Calculated properties

| Crystal | Space group | System | Functional | Remark | Result | experiment |
|---|---|---|---|---|---|---|
| HfTa3C2N2 | #123 | - | DFT (PBEsol) | - | magnetic moment 0.00 μB per atom | - |
| anatase HfO2 | #141 | - | G0W0 from r²SCAN | - | hole mass by G0W0, in the lightest direction 1.61 mₑ; hole mass by G0W0, in the heaviest direction 2.12 mₑ | - |
| HfSe2S | P21/m | - | TASK | - | calculated excess of the least direct gap over the band gap in TASK 0.22 eV | - |
| stibnite (Sb2S3) | - | - | r²SCAN+rVV10 | - | shear modulus 17 GPa; Young's modulus 42 GPa | - |
| Sb2S5 | #4 | - | r²SCAN+rVV10 | - | shear modulus 4 GPa; Young's modulus 11 GPa | - |
| LiF | #194 | - | DFT (r2SCAN) | - | shear modulus 28 GPa; Young's modulus 73 GPa | LiF (Fm-3m): shear modulus = 45.8 GPa (300 K, sqrt(C44(C11-C12)/2) from single-crystal constants), Young's modulus = 91 GPa |
| NaZrSe2 | #141 | - | r²SCAN, for the best-conducting or the mean polarisation | above a zero of ε1 at 1.45 eV that is too damped to count | energy of the lowest plasmon for the best-conducting or the mean polarisation 17.88 eV | - |
| Ag2CdSnSe4 | #7 | - | DFT (r2SCAN) | - | formation energy -0.42 eV per atom | Ag2CdSnSe4 (orthorhombic, Cmc21): formation enthalpy = -0.3897 eV/atom (298 K, EMF) |
| La2ThSc3Bi4Sb2 (1 3 1) surface | #12 | - | DFT (r2SCAN) | - | work function 3.68 eV | - |
| LiNi2P2 | I4/mmm | (105) surface, no spin | DFT (r2SCAN) | - | surface energy 1.01 J/m² | - |
| Al2Si7C7N2 | #31 | - | DFT (r2SCAN) | - | bulk modulus 223 GPa | - |
| K2TlW2Mo2O12 | #115 | - | r²SCAN, for the best-conducting or the mean polarisation | - | energy of the lowest plasmon for the best-conducting or the mean polarisation 1.85 eV | - |